- orthorhombic TaW3S8 (Imm2, #44), neutral missing tungsten atom (v_W) (site 1 of 2), 24-atom simulation cell, with respect to the elemental phases: optB88-vdW (remark: doubtful: it includes the strain energy of another functional's geometry) formation energy 5.74 eV